{"formula": "GaPt2SbZr2(110)", "sg": "I-42d, tetragonal", "case": "film 8.8 angstroms in thickness", "xc": "PET-OMAD-S (machine-learned potential)", "surface energy [J/m²]": 1.72}
{"formula": "Ac2MnNiO6", "sg": "C2/m, monoclinic", "xc": "DFT-r2SCAN", "largest spin moment on one atom [μB]": 2.792}
{"formula": "HfMgSc2(10-10)", "sg": "R-3m, rhombohedral", "case": "film 4.6 angstroms in thickness", "xc": "DFT (LDA)", "work function [eV]": 2.98}
{"formula": "AuBaMg2Pt(100)", "sg": "I4mm, tetragonal", "case": "film 4.4 angstroms in thickness", "xc": "HSEsol", "calculated band gap [eV]": 0.00}
{"formula": "Mo2TaW(010)", "sg": "Immm, orthorhombic", "case": "film 11.2 angstroms in thickness", "xc": "DFT-r2SCAN", "density of states within about 0.2 eV of the Fermi level [states/eV per atom]": 0.678}
{"formula": "In3Ga2ScN6", "sg": "Pmm2", "xc": "MACE-MPA-0 (machine-learned potential)", "shear modulus (Hill average) [GPa]": 54.14, "Young's modulus (Hill average) [GPa]": 142.5, "highest zone-centre vibration of the computed cell [cm⁻¹]": 621.2, "energy of mixing from Ga5ScN6 and In5ScN6 in the Pmm2 structure [meV/atom]": 16.39, "Poisson's ratio (Hill average)": 0.316, "longitudinal speed of sound in a polycrystal [km/s]": 5.828}
{"formula": "Ag6Pt7(10-11)", "sg": "R-3m, rhombohedral", "case": "film 9.0 angstroms in thickness", "xc": "DFT-PBEsol", "work function [eV]": 4.70}
{"formula": "YZn2Ga", "sg": "P63/mmc", "xc": "DFT-HSE06", "remark": "doubtful: it includes the strain energy of another functional's geometry", "formation energy [eV per atom]": -0.43}
{"formula": "Ca3YHf2As6", "sg": "C2/m", "xc": "MACE-MPA-0 (machine-learned potential)", "formation energy [eV per atom]": -1.18}
{"formula": "Hg3Se4Tl2", "sg": "C2/c, monoclinic", "case": "magnesium atom occupying a thallium lattice site (MgTl), 1/8 substitution", "xc": "DFT-r2SCAN", "substitution energy [eV]": -0.34}
{"formula": "TiCoP", "sg": "Pnma", "case": "(001) surface, 13.5 Å film", "xc": "DFT-PBEsol", "density of states within about 0.2 eV of the Fermi level [states/eV per atom]": 0.690}
{"formula": "BaBiO3", "sg": "P-1, triclinic", "case": "antimony atom occupying a bismuth lattice site (SbBi) (site 2 of 2), 1/6 substitution", "xc": "DFT (LDA)", "density of states within about 0.4 eV of the Fermi level [states/eV per atom]": 0.041}